| Compound | Symmetry | Case | Functional | Remark | Result |
|---|---|---|---|---|---|
| Ge4Se9 | Pca21 | As on Se's site, site 4a at 0.15 0.3 0.09 | DD-RSH-CAM | - | zero phonon line (hole capture at charge -1) 1.83 eV; relaxation energy (hole capture at charge -1) 0.31 eV; mean phonon energy (hole capture at charge -1) 31 meV; classical barrier to nonradiative capture (hole capture at charge -1) 1.88 eV; emission peak if radiative (hole capture at charge -1) 1.52 eV; emission width at 300 K (hole capture at charge -1) 0.31 eV |
| orthorhombic Ca3VN3 | Cmcm | P-on-N substitution (P(N)), Wyckoff site 8g, x = 0.19, y = 0.62, z = 0.25 | r2SCAN with HSE06 band edges | - | zero phonon line (electron capture at charge +1) 1.67 eV; relaxation energy (electron capture at charge +1) 0.21 eV; emission peak if radiative (electron capture at charge +1) 1.46 eV; emission width at 300 K (electron capture at charge +1) 0.24 eV |
| m-ZrO2 | - | Mg at an interstitial site (Mg(i)) | HSE06 | further charges may be stable | zero phonon line (hole capture at charge +1) 4.72 eV; relaxation energy (hole capture at charge +1) 0.91 eV; mean phonon energy (hole capture at charge +1) 69 meV; lower bound on the Huang Rhys factor (hole capture at charge +1) 13.1; classical barrier to nonradiative capture (hole capture at charge +1) 4.01 eV; emission peak if radiative (hole capture at charge +1) 3.82 eV |
| monoclinic Ga4SiO8 | C2/m | Cl-on-O substitution (Cl(O)), Wyck. 4i, x/a = 0.35, y/b = 0, z/c = 0.54 | r2SCAN with HSE06 band edges | - | zero phonon line (hole capture at charge 0) 3.65 eV; relaxation energy (hole capture at charge 0) 1.25 eV; mean phonon energy (hole capture at charge 0) 58 meV; lower bound on the Huang Rhys factor (hole capture at charge 0) 21.6; classical barrier to nonradiative capture (hole capture at charge 0) 1.14 eV; emission peak if radiative (hole capture at charge 0) 2.39 eV |